Calculated properties

crystal  space group  theory  remark  highest-frequency Γ mode without LO–TO splitting [cm-1]
Ti2NbAlC2  P3m1  PBEsol  without LO-TO splitting  668
Cd3Hg2SeTe4  I-4m2  PET-OMat-S+D3(BJ) (machine-learned potential)  without LO-TO splitting  157